Mg6Cu2Pd [P-3m1] / r²SCAN / intrinsic resistivity at 300 K: 5.8 uOhm cm
VTa3 [P4/mmm] / r²SCAN / intrinsic resistivity at 300 K: 19.9 uOhm cm
hexagonal AlN₂Nb₄Ru [P6̄m2, #187] / r²SCAN / intrinsic resistivity at 300 K: 86.7 uOhm cm
orthorhombic Al₂NiTi [Cmcm, #63] / GGA-PBEsol / intrinsic resistivity at 300 K: 31.1 uOhm cm